First-principles data

[r2SCAN+rVV10 with HSE06 band edges] silver zinc tin sulfide (001) [I-42m]/Ca3Ti2O7 (100) [Cmc2_1] heterojunction: hole barrier from Ag2ZnSnS4 into Ca3Ti2O7 = 1.15 eV, electron barrier from Ca3Ti2O7 into Ag2ZnSnS4 = -1.56 eV
[r2SCAN+rVV10] lanthanum oxyfluoride (101) [P4/nmm]/tungsten (110) [Im-3m] interface (remark: this method missed its lab check): normal component of the film's electronic dielectric tensor = 3.42